According to optB86b-vdW, Ru2PdPtO8 (Immm) (remark: doubtful: it includes the strain energy of another functional's geometry) has an energy of mixing from RuPdO4 and RuPtO4 in the Cmmm structure of -2.747 meV/atom.